[r²SCAN+rVV10] C34H28CaN2O8P2 (C2): exfoliation energy per unit area = 13.5 meV/Å^2, per-atom exfoliation energy = 12 meV/atom, ionisation energy of the monolayer = 6.21 eV, electron affinity E_EA of the free-standing monolayer = 3.24 eV
[r²SCAN+rVV10] orthorhombic ThBrCl3 (Cmcm): exfoliation energy per unit area = 11.6 meV/Å^2, per-atom exfoliation energy = 55 meV/atom, ionisation energy of the monolayer = 7.90 eV
[r²SCAN+rVV10] triclinic PbMo2O5(SeO3)2 (P-1): exfoliation energy per unit area = 22.0 meV/Å^2, per-atom exfoliation energy = 49 meV/atom, ionisation energy of the monolayer = 7.43 eV
[r²SCAN+rVV10] Pt2GeO6 (C2/m): exfoliation energy per unit area = 24.9 meV/Å^2, per-atom exfoliation energy = 66 meV/atom, ionisation energy of the monolayer = 7.59 eV